{"formula": "free pair of neutral nickel and zirconium atoms", "case": "lowest electronic state found, relative to the separate atoms", "xc": "scalar-relativistic Hartree-Fock", "remark": "not checked against measurements", "V(r = 1.2 Å) [eV]": 42.41, "V(r = 1.3 Å) [eV]": 27.39, "V(r = 1.4 Å) [eV]": 18.27, "V(r = 1.5 Å) [eV]": 12.88, "V(r = 1.6 Å) [eV]": 9.746, "V(r = 1.8 Å) [eV]": 5.704}
{"formula": "SiMe3(OEt) adsorbed on α-cristobalite SiO2(101) with 4.9 single silanols per nm²", "case": "coverage 0.61 per nm², intact", "xc": "r2SCAN+rVV10", "net Bader charge of the adsorbate [e]": 0.06, "E_vac(after adsorption) − E_vac(before adsorption) [eV]": -0.40}